DFT results

RPBE ΔSCF on r2SCAN+rVV10 geometries predicts that a surface Ru atom (bonded to 9 Ru, and to Cl of the adsorbate; 1.2 Å below the adsorbate-free surface's top heavy atom) beside intact adsorbed AlMe2Cl on Ru(0001) with a quarter monolayer of atomic oxygen adsorbed at hcp hollows in a (2×2) arrangement (adsorbate coverage of 0.99 per nm²) (remark: its lab check passed, but had no case like this) has a Ru 3d5/2 core-level binding energy relative to E_F (calibrated against one experimental peak) of 279.70 eV and a ruthenium 3d5/2 core-electron binding energy shift (ΔCEBE) from the same level in the substrate of -0.29 eV.